DD-PBE0 gives diffusion of the pair of substitutional Ge and a vacancy on Si sites along the Σ13 (510)[001] symmetric tilt grain boundary in diamond-cubic Si (charge state 0) (remark: not checked against measurements) a segregation energy ΔE_seg measured from the same defect in the bulk Si lattice (negative = attractive) of -1.53 eV.